Computed values

| crystal | symmetry | case | theory | result |
|---|---|---|---|---|
| rhombohedral GeSiCSn | R3m | neutral Sn antisite on the Ge site (Sn_Ge), biaxial ε∥ = -2%, (0001) plane in the ordered lattice's basis, cell size 28 atoms, μi at pure-element values | DFT (PBE) | formation energy E_f 1.11 eV |
| tetragonal germanium(IV) oxide | - | neutral H in an interstitial position (Hᵢ), supercell of 24 atoms, under germanium-rich conditions | DFT (PBE) | formation energy E_f 1.15 eV |
| ZrSiC2 | P3m1 | - | HSE06 hybrid DFT | calculated minimum direct band gap 1.884 eV |
| rhombohedral dibismuth triselenide | R3̄m | two-dimensional crystal, 2 layers thick | DFT (PBE) | VBM depth below vacuum 5.57 eV |